Calculated properties

1. HgZn intermetallic [R-3m]: r2SCAN+rVV10 atomic volume 19.1 Å³ per atom
2. Zr3Ga5 intermetallic [Cmcm]: DFT (r2SCAN) atomic volume 17.7 Å³ per atom
3. Ca3H2S2 [R-3m]: DFT (r2SCAN) atomic volume 19.0 Å³ per atom
4. scandium indium zirconium nitride (Sc2In2Zr3N4) [R-3m], NSP calculation: DFT (r2SCAN) atomic volume 14.9 Å³ per atom
5. alpha-platinum(IV) oxide [P63mc]: r2SCAN+D4 atomic volume 11.8 Å³ per atom
6. CaPo (calcium polonide) [F-43m]: r2SCAN+rVV10 atomic volume 46.8 Å³ per atom
7. rock salt PaAs: DFT (PBE) atomic volume 24.2 Å³ per atom
8. SrLu4Rh5 intermetallic [P4/mmm]: DFT (PBE) atomic volume 19.9 Å³ per atom
9. sodium barium lanthanum oxide (Na3BaLaO4) [Cm]: DFT (r2SCAN) atomic volume 17.4 Å³ per atom
10. strontium nickel gallium oxide (Sr6Ni4Ga2O17) [P-6m2], NSP calculation: r2SCAN+U atomic volume 12.8 Å³ per atom
11. lead thorium telluride (PbThTe3) [Pnma]: r2SCAN+rVV10 atomic volume 34.5 Å³ per atom
12. KPF6Kr2 [Fm-3m]: DFT (r2SCAN) atomic volume 18.8 Å³ per atom